First-principles data

pristine (110) surface of rutile TiO₂, ordered monolayer of the sulfonic acid C8H18O3S (R-SO3H → RSO3* + H*, R = octyl, H* on a surface anion), 2.61 molecules per nm², 1 per cell by BEEF-vdW on rev-vdW-DF2 geometries (remark: this kind of calculation missed its lab check; sensitive to the slab's thickness; such changes were mostly too negative) -> ΔΦ (vacuum level shift, no band bending) -0.99 eV